Calculated properties

formula & space group & method & result \\
\hline
Al1 Mn1 V1 & P4/nmm & r²SCAN & Im ε_inter at ħω = 3 eV 24; Im ε_inter at ħω = 5 eV 10 \\
Ga1 Hf1 Mg2 Rh4 & P4/mmm & r²SCAN & Im ε_inter at ħω = 3 eV 12; Im ε_inter at ħω = 5 eV 9.5 \\
Mg5AgZn2 & I4/mcm & r²SCAN & Im ε_inter at ħω = 0.5 eV 200; Im ε_inter at ħω = 0.75 eV 118; Im ε_inter at ħω = 1 eV 94; Im ε_inter at ħω = 1.25 eV 51; Im ε_inter at ħω = 1.5 eV 26; Im ε_inter at ħω = 2 eV 13 \\
Co3 Nb1 Ti4 & Pmmm & r²SCAN & Im ε_inter at ħω = 3 eV 23; Im ε_inter at ħω = 5 eV 9.4 \\
Pt3 Zr2 & Cmcm & r²SCAN & Im ε_inter at ħω = 3 eV 15; Im ε_inter at ħω = 5 eV 15 \\
Ag1 Ge3 Pt4 Y2 & P-4m2 & r²SCAN & Im ε_inter at ħω = 0.5 eV 86; Im ε_inter at ħω = 0.75 eV 43; Im ε_inter at ħω = 1 eV 24; Im ε_inter at ħω = 1.25 eV 21; Im ε_inter at ħω = 1.5 eV 18; Im ε_inter at ħω = 2 eV 9.1 \\
Nb1 Pt4 Zr1 & C2/m & r²SCAN & Im ε_inter at ħω = 0.5 eV 16; Im ε_inter at ħω = 0.75 eV 15; Im ε_inter at ħω = 1 eV 18; Im ε_inter at ħω = 1.25 eV 16; Im ε_inter at ħω = 1.5 eV 14; Im ε_inter at ħω = 2 eV 16 \\
Pd4 Pt1 & I4/m & r²SCAN & Im ε_inter at ħω = 3 eV 9.8; Im ε_inter at ħω = 5 eV 4.5 \\
Au7 In3 & P-3c1 & r²SCAN & Im ε_inter at ħω = 3 eV 7.7; Im ε_inter at ħω = 5 eV 4.4 \\
Ca2 Pd4 Zn5 & Fmmm & r²SCAN & Im ε_inter at ħω = 3 eV 7.5; Im ε_inter at ħω = 5 eV 4.8 \\
La3 Pt2 Ru1 & P4/mmm & r²SCAN & Im ε_inter at ħω = 0.5 eV 53; Im ε_inter at ħω = 0.75 eV 37; Im ε_inter at ħω = 1 eV 28; Im ε_inter at ħω = 1.25 eV 24; Im ε_inter at ħω = 1.5 eV 21; Im ε_inter at ħω = 2 eV 23 \\
Ir1 Se5 Y6 & C2/m & r²SCAN & Im ε_inter at ħω = 3 eV 5.0; Im ε_inter at ħω = 5 eV 8.6 \\